[DLPNO-CCSD(T)/CBS//B3LYP-D4 plus ωB97M-V/SMD solvation with no outer waters and a literature proton hydration energy] the aqueous equilibrium [Y(NH3)(H2O)7]³⁺ ⇌ [Y(NH3)(OH)(H2O)6]²⁺ + H⁺ (remark: the same calculation in ωB97M-V/SMD missed its lab check; the method's mean absolute error on like measurements is 4.4 log units): pKa value at 25 °C = 8.9
[r²SCAN+rVV10] SiO₂(101) surface (α-cristobalite) bearing 4.9 OH/nm² as single silanols, reaction O-SiMe2(NMe2)* + H2O + H2O → O-SiMe2(OH)* + HNMe2 + H2O (co-reactant's ligand exchange; following O-H* + SiMe2(NMe2)2 → O-SiMe2(NMe2)* + HNMe2; the grafted Si is bonded to one O of the surface), 1.63 nm² supercell (remark: not checked against measurements): pre-reaction co-adsorption energy of both molecules, negative for binding = -0.84 eV, reaction energy after desorption of the gaseous product, relative to the separated reactants = -0.28 eV, reaction energy ΔE, separated reactants → separated products, at the most favorable site found = -0.47 eV, reaction energy excluding product desorption (separated reactants to adsorbed products) = -1.26 eV, E_des (both gaseous products together) = 0.98 eV
[rev-vdW-DF2] ethanethiol/Co(0001) adsorption system with a bare substrate surface, coverage 1.19 per nm², reacted: split into C2H5S (on Co) and H (on Co), 1 S-H bond opened (remark: the same calculation in r2SCAN+rVV10 missed its lab check; other products may be lower): energy of reactive adsorption from the gas phase, negative for exothermic adsorption = -2.33 eV
[B2GP-PLYP-D3(BJ)//ωB97X-D3(BJ)] gaseous GaCl2(NSi2H6), name: dichloro(disilylamido)gallium: vertical ionization potential = 10.10 eV
[DFT-LDA] polar orthorhombic (Pca21) Hf₀.₅Zr₀.₅O₂ with N on 9.38% of the anion sites and compensating vacancies on 4.69% of the O sites, stress-free, Hf₁₆Zr₁₆O₅₅N₆ SQS supercell, one configuration (remark: not checked against measurements; a more distorted form of the stress-free polar phase is lower): lattice parameter a = 5.159 angstrom, b-axis length = 5.033 angstrom, lattice constant c = 5.035 angstrom
[r²SCAN+rVV10] GaCl₃ adsorbate on a bare germanium (100) substrate, p(2×2) buckled-dimer surface, coverage 0.78 × 10¹⁴ cm⁻², molecular state: deformation energy of the surface = 0.67 eV, adsorbate preparation energy = 2.01 eV, interaction energy (E_int) of the distorted fragments, adsorbate and surface = -4.95 eV, nonlocal dispersion component of E_ads = -0.32 eV, zero-point vibrational energy difference upon adsorption = 0.01 eV, highest harmonic vibrational frequency of the adsorbate = 425 1/cm
[RPBE//rev-vdW-DF2] the reaction COOH* → CO* + OH* on Ru/Si-terminated CsCl-type RuSi(110): activation energy (E_a) relative to the adsorbed reactant state = 0.36 eV
[r²SCAN+rVV10] wurtzite Al0.75Sc0.25N with Gd on 16.7% of the cation sites, stress-free, one quasi-random Al28Sc12Gd8N48 cell (remark: this method missed its lab check): k_t^2 = 17.6 %